First-principles data

Formula & Symmetry & Method & Real part of the dielectric function at 633 nm & Imaginary permittivity ε″ at 633 nm \\
\hline
YZr2Rh & P4mm & r2SCAN meta-GGA & -6.1 & 21 \\